Crystal & Symmetry & Case & expt. & Theory & Result \\
\hline
Ga3PSb2 & I-4m2 & on the lattice of Ga3AsSb2 & - & r²SCAN+rVV10 & calculated bandgap energy 0.29 eV \\
Ru4Ge3Si & R3 & - & - & SevenNet-0+D3(BJ) (machine-learned potential) & polycrystalline shear modulus in the Voigt-Reuss-Hill approximation 40.79 GPa; Hill-averaged Young's modulus 112.3 GPa; elastic stiffness c11 214.9 GPa; elastic stiffness c12 117.9 GPa; elastic stiffness c13 116.7 GPa; elastic stiffness c33 241.0 GPa \\
hafnium silicate (HfSiO₄) & Fmmm, No. 69 & - & HfSiO4 (amorphous): band gap = 6.0 eV & r2SCAN & calculated bandgap energy 4.79 eV \\
Ga₅AlAs₆ & Cm, No. 8 & - & - & revPBE & electron effective mass m* 0.02 m_e \\